Simulation summary

- C (space group Fd$\bar{3}$m, no. 227), Be-H pair (Be$_{C}$–H$_{i}$), charge -1, Cs symmetry, local vibrational mode: the highest of 3: PBEsol at r2SCAN's lattice ν$_{harm}$ 2694 cm^-1
- bare WC(0001), ending in W, etch step NF3(g) → F (on 3 W) + NF2 (on 1 W) (NF3 breaking its N-F bond), 0.88 nm² surface cell: RPBE//r2SCAN+rVV10 (remark: not checked against measurements) forward activation barrier starting from the adsorbed reactant 0.06 eV, apparent activation barrier relative to the separated reactants 0.21 eV, backward reaction barrier 3.20 eV, largest cumulative energy rise between any state and a later one on the reaction pathway 0.21 eV